Simulation summary

reaction MoCp2Cl2(g) + 5/4 NH3(g) → Mo(s) + 7/4 CpH(g) + 5/4 HCN(g) + 2 HCl(g) by ωB97M-V with measured sublimation enthalpies (remark: this method missed its lab check) → reaction enthalpy ΔH at T = 298 K 2.57 eV
clean AlN(10-10) surface, ordered monolayer of the amine C6H7N (R-NH2 → RNH2*, R = phenyl) by r²SCAN+rVV10 on rev-vdW-DF2 geometries (remark: not checked against measurements; a small difference, which magnifies errors; at one density or more, protons moved, so the layer isn't quite the equation's product) → differential reaction energy per molecule from 2.59 to 3.24 molecules/nm² (negative = favorable) -3.6 eV, differential reaction energy per molecule from 3.24 to 4.32 molecules/nm² (negative = favorable) -2.1 eV
hydroxylated monoclinic HfO2(001) surface (7.6 bridging OH/nm²), surface Hf atom (bonded to 6 O, and to C of the adsorbate; 1.1 Å below the adsorbate-free surface's top heavy atom) beside intact adsorbed CO, surface coverage 0.95 nm⁻² by r²SCAN on r²SCAN+rVV10 geometries → Bader atomic charge q(Hf) in the electronic ground state 2.62 e, Hf Bader charge (core-hole state, incl. hole charge) 2.76 e
H2O2/Pd(111), clean surface, coverage 0.95 per nm², reacted: split into 2 × OH (on Pd), 1 O-O bond opened by rev-vdW-DF2 (remark: the same calculation in r2SCAN+rVV10 missed its lab check; other products may be lower) → reactive adsorption energy E_ads vs. gas-phase adsorbate (more negative = stronger binding) -2.50 eV
the aqueous conversion of [Hf(HPO4)2(OH)(H2O)2]⁻ (pentagonal bipyramidal, singlet, ligand bound by 4 phosphoryl O, protonated at phosphoryl O ×2) to [Hf(HPO4)(H2PO4)(OH)2(H2O)3]⁻ (pentagonal bipyramidal, singlet, ligand bound by 2 phosphoryl O, protonated at phosphoryl O ×3), balanced by liquid water; ligand, in any protonation state: phosphate by r²SCAN-D4/SMD//B3LYP-D4 with no outer waters (remark: not checked against measurements) → ΔG°(25 °C) 6.6 kJ/mol
amorphous-state HfOF2, ligand transfer F* + Al(CH3)3 → CH3* + AlF(CH3)2, which hands CH3 to a top Hf atom (originally bonded to 6 F), 1.39 nm² surface cell by transition-state theory on HSE06-D3(BJ)//r²SCAN+rVV10 (remark: r2SCAN+rVV10 missed its lab check on barriers; a higher saddle may lie on the way; one site of one small amorphous model; the barrier may be largely the molecule's release from another site; the products lie above the transition state) → log10(k/s⁻¹) from the adsorbed state at 150 °C 5.3, log10(k/s⁻¹) from the adsorbed state at 250 °C 6.7, log10(k/s⁻¹) from the adsorbed state at 350 °C 7.6
H interstitial near the interface of pseudomorphic Al0.5Ga0.5N with GaN(0001), 2.4 Å into the Al0.5Ga0.5N from interface 1, the Ga face, (0001), of GaN against Al0.5Ga0.5N, bonded to 1 N at charge +1, bonded to 1 Al + 2 Ga at charge -1 by HSE06 (remark: one site in one model; this method missed its lab check) → one third of the trace of the 1H hyperfine tensor A, atom with the most spin, charge state 0 1191.2 MHz
ruthenium [P63/mmc, hexagonal], ordered alloy with magnesium at a site fraction x = 1/16 on the ruthenium sublattice, Ru15Mg (P-6m2), uncharged cell, stretched in the [0001] direction with all other strains free to relax by r2SCAN (remark: run without spin, though a magnetic state lies lower at the highest stress) → stored elastic energy at 1% elongation 1.9 meV atom⁻¹, stored elastic energy at 2.5% elongation 11.8 meV atom⁻¹, stored elastic energy at 5% elongation 44.5 meV atom⁻¹, stored elastic energy at 7.5% elongation 92.8 meV atom⁻¹, stored elastic energy at 10% elongation 150.5 meV atom⁻¹, stored elastic energy at 12.5% elongation 211.9 meV atom⁻¹
monoclinic zirconium dioxide, defect pair of a substitutional Nb impurity at the Zr site and a substitutional C impurity at the O site (Nb_Zr–C_O), S = 1/2 center of charge 0 and roughly C1 symmetry, on the O site coordinated by 4 Zr at 2.21 Å on average by PBEsol on HSE06 geometries (remark: this charge is never the stable one) → integrated spin density summed over all C sites 0.62 electrons, integrated spin density summed over all Nb sites 0.00 electrons, integrated spin density summed over all O sites 0.26 electrons, integrated spin density summed over all Zr sites 0.12 electrons
(Y,V)-codoped HfO2 in the non-polar Pbcn phase, with Y on 3.12% and V on 3.12% of cation sites, fully relaxed, single Hf30YVO64 SQS by HSE06 on r²SCAN+rVV10 geometries (remark: not checked against measurements) → computed band gap E_g (counting any defect levels) 3.66 eV
OH-terminated β-Ga2O3(010) with 5.8 terminal and 5.8 bridging hydroxyls per nm², surface O atom (bonded to H and Ga, and to Ti of the adsorbate; 0.4 Å below the adsorbate-free surface's top heavy atom; one of 2 alike) beside the adsorbed product of the step O-H* + TiCl4 → O-TiCl3* + HCl, surface coverage 0.73 nm⁻² by r²SCAN on r²SCAN+rVV10 geometries (remark: the product may have lower forms) → Bader atomic charge q(O) in the electronic ground state -1.27 e, O Bader charge (core-hole state, incl. hole charge) -0.88 e
CF3C(O)O on the (100) surface of iridium by r²SCAN+rVV10//rev-vdW-DF2 (remark: the same calculation in rev-vdW-DF2 missed its lab check) → formation energy ΔE_f with respect to gaseous H2O, CH4, HF and H2 3.77 eV
product complex of the gas-phase ligand exchange Ni(CH2CHCH2)Cp + GeH4 → NiHCp + GeH3CH2CHCH2, singlet state by PW6B95-D3(BJ)//ωB97X-D3(BJ) (remark: not checked against measurements) → H − H(separated reactants) at 298 K 8.6 kJ/mol
sapphire (aluminum oxide), P interstitial defect (P_i), defects of charge -1 at 1×10²⁰ cm⁻³, no scattering by free electrons or holes, mean over crystal directions by HSE06 (partly with r²SCAN force constants) + T-matrix and Boltzmann transport (remark: the same calculation in r2SCAN missed its lab check on dopants that give free carriers; the defect's scattering is probably a little low) → reduction in lattice thermal conductivity at 300 K 38 %, extra thermal resistivity at T = 300 K 16 m K/kW
cubic lanthana [Ia-3, cubic], substitutional Pt impurity at the La site (Pt_La), Wyckoff 24d, CN = 6 (O), d_avg = 2.45 Å, μ_i = μ_i(elemental phase) by rev-vdW-DF2 with HSE06 band edges (remark: not checked against measurements) → E_form (E_F at midgap) 8.84 eV, preferred defect charge q with the electron chemical potential at mid-gap -1 e
a free-standing (211) film of 5 cation layers cut from antipolar orthorhombic (Pbca) Hf0.5Zr0.5O2, indexed on a 10.0 × 5.2 × 5.1 Å cell, Hf and Zr in alternate planes, at +3% biaxial strain, bare by PBEsol on r²SCAN+rVV10 geometries (remark: not checked against measurements) → relative energy of the identically strained bulk counterpart (unstrained monoclinic P21/c bulk taken as zero) 112.9 meV per cation
N on O's site in amorphous In-Ga oxide (In:Ga = 1:5), mean over sites by r2SCAN (remark: a learned potential made the glass; not checked against measurements, and a related check on crystals missed) → (-/+) defect level above the top of the valence band 1.03 eV
InGaZnO4 [P2/m], Si on Ga's site next to interstitial F, with its cations ordered, net spin 1 μB at charge +1 and 0 μB at charge 0, in a metastable form at charge 0 by DD-r²SCAN (remark: the same atoms are lower as another defect; one vibration describes it poorly; the carrier changes its orbital on the way; from an extrapolated curve; such barriers missed their lab check, and real ones can be far lower) → classical hole-capture energy barrier from the crossing of the configuration-coordinate curves, initial charge 0 0.00 eV
gaseous AlH2Br, name: bromodihydridoaluminium by G0W0@ωB97X-D3(BJ)//ωB97X-D3(BJ) (remark: not checked against measurements) → ionization energy of occupied level 2, counted from the highest, degenerate levels grouped 11.3 eV, ionization energy of occupied level 3, counted from the highest, degenerate levels grouped 12.2 eV, ionization energy of occupied level 4, counted from the highest, degenerate levels grouped 12.3 eV, ionization energy of occupied level 5, counted from the highest, degenerate levels grouped 15.1 eV, ionization energy of occupied level 6, counted from the highest, degenerate levels grouped 24.0 eV
amorphous Ga-Zn-O with Ga:Zn = 1:1, O atom (neighbours Ga at 1.83 Å (which has 4 O), Zn at 1.92 Å (4 O), Zn at 2.00 Å (3 O); 3.23 Å from the defect) at an O vacancy (charge 0; the missing O was bonded to 4 Zn; nearest metals Zn at 1.8 Å, Zn at 1.8 Å, Zn at 1.9 Å, Zn at 3.0 Å and Ga at 3.3 Å) by LAK with a full core hole on r²SCAN geometries (remark: such values missed their lab check; a learned potential made the glass) → ΔE_onset (O K-edge XAS, relative to the same atom without the defect) -0.63 eV, centre-of-gravity shift of the O K-edge absorption spectrum with respect to the same atom in the defect-free cell 0.03 eV
wurtzite zinc oxide, substitutional Te impurity at the O site (Te_O), total magnetic moment 0 μB for q = +2 and 1 μB for q = +1 by DD-r²SCAN (remark: a lower electronic state was found; one vibration describes it poorly; from an extrapolated curve; such barriers missed their lab check, and real ones can be far lower) → classical electron capture barrier at charge +2 from the configuration coordinate diagram 0.03 eV
isolated Mg(ads) at step B (triangular microfacet) of Rh(111) by r²SCAN+rVV10 (remark: this method missed its lab check on metal adatoms; the slab's magnetism may be an artefact) → energy change on adsorbing a free atom at the step's foot (negative if bound) -3.459 eV
an O vacancy holding one H in amorphous In-W-Zn oxide (In:W:Zn = 3:1:2) by HSE06 (relaxed in HSE06) (remark: a learned potential made the glass; not checked against measurements) → site-to-site spread (SD) of the lowest single-jump barrier, metal-site H to OH, q = +1 0.21 eV, std. dev. of the lowest single-hop energy barrier over sites, H migration among metal sites, charge state +1 0.38 eV
cubic boron arsenide, diffusion of interstitial Ti, path: the lowest for long-range travel, charge 0 by HSE06 (remark: not checked against measurements) → barrier height for migration 2.96 eV, ΔV_m (> 0 if the migration barrier rises under compression) 7.2 Å^3, strain derivative of the migration barrier for biaxial strain in the (001) plane (tensile positive), minimum over orientations -147 meV/%, rate of change of the diffusion barrier with equibiaxial tensile strain in the (001) plane, highest value over orientations -65 meV/%, smallest signed change in migration barrier per unit tensile strain over all orientations, uniaxial stress along [110] -186 meV/%, highest change in migration barrier per unit tensile strain over all orientations, uniaxial stress along [110] 69 meV/%